[DFT-r2SCAN] tetragonal MgCu₃Au₆ (P4/mmm, no. 123): volume per atom = 15.6 Å³/atom
[DFT-r2SCAN] hexagonal YCo₄B (P6/mmm, no. 191), nonmagnetic calculation: incompressibility = 185 GPa
[r2SCAN+rVV10] Ba3P14 (R32): theoretical E_gap = 1.36 eV
[DFT-PBE] tetragonal RhPd₈Pb (P4/m, no. 83): volume per atom = 15.9 Å³/atom